Q: What does SCAN+rVV10 give for Hf<sub>2</sub>Zr<sub>5</sub>TaON<sub>7</sub> (P1, no. 1) (distant dopant pair)?
A: The density of states within about 0.4 eV of the Fermi level is 0.302 states/eV per atom.

Task: estimate the DFT-HSE06 result for V<sub>4</sub>AgGaC<sub>2</sub> (P-6m2, no. 187).
Answer: density of states within about 0.4 eV of the Fermi level 0.405 states/eV per atom

Q: What does DFT-HSE06 give for Zr substituting for Ti in TiNiAl5 (R3m) (1 in 4)?
A: The density of states within about 0.4 eV of the Fermi level is 0.386 states/eV per atom.

Task: estimate the DFT-r2SCAN result for a Ru<sub>Fe</sub> center in FePt<sub>6</sub>Cu (P4/mmm, no. 123) (1 out of 4).
Answer: density of states within about 0.4 eV of the Fermi level 0.820 states/eV per atom, spin polarisation near the Fermi level -3.57 %, net spin moment of the cell 16.98 μB and largest spin moment on one atom 3.579 μB